Simulation summary

COSe [No. 160], ε<sub>biax</sub> = +1.5% in the (10-10) plane / HSE06+D3 / electron effective mass: 1.42 m0
CaO<sub>2</sub> [No. 139] / DFT (r2SCAN) / calculated VBM–CBM gap: 3.48 eV
In<sub>2</sub>SnS [No. 122], ε<sub>biax</sub> = +1.5% in the (001) plane / DFT (r2SCAN) / ε<sub>⊥</sub> (normal to the (001) plane): -1.706 %
D019 Fe<sub>3</sub>Ge, uudd state / DFT (r2SCAN) (remark: doubtful) / energy relative to the FM-initialized state: 106.5 meV per Fe atom
Cd<sub>3</sub>Be<sub>2</sub>Se<sub>4</sub>Te [No. 160], +3% strain applied along the [0001] axis / hybrid DFT (HSE06) / ⟨ε<sub>⊥</sub>⟩: -0.938 %
AuCd<sub>2</sub>InS<sub>4</sub> [No. 121] / revM06 / calculated lowest direct bandgap: 2.538 eV
Ta<sub>5</sub>Mn<sub>4</sub>Ni [No. 123] / BLYP / density of states within about 0.2 eV of the Fermi energy: 0.618 states/eV per atom
Mg<sub>2</sub>ZrRh<sub>4</sub>Ge [No. 123] / DFT-PBEsol / compression modulus: 173 GPa
C7H8O2Te [P-1], at 1 GPa / HISS+SOC (remark: doubtful) / harmonic average of the effective mass of holes over crystal directions: 1.716 m0
Rh<sub>2</sub>CuAl<sub>4</sub> [No. 139] / PET-OMat-S (machine-learned potential) / average volume per atom: 14.6 A^3/atom
MnPt<sub>4</sub>Co<sub>5</sub> [No. 83] / DFT-PBEsol / mass density: 14.88 g/cm3 / mean NN distance: 2.587 Å / lattice parameter a: 5.878 Å / c: 3.650 Å / mean distance between the cobalt site and the 12 closest atoms: 2.613 Å
Ta2O5 [C2/m], +2.4% uniaxial strain along [100], other dimensions held / DFT-PBEsol / E<sub>strain</sub>: 5.222 meV per atom / uniaxial tensile stress (negative in compression): 4.167 GPa